Calculated properties

1. orthorhombic Ga9Ca3Ge2 (Immm): r²SCAN colour CIELAB (L*) 84, colour CIELAB (a*) 2, colour CIELAB (b*) 1, colour CIELAB (C*) 2
2. tetragonal Fe2Ta2Y (I4/mmm): r²SCAN net moment 0.0 μB per atom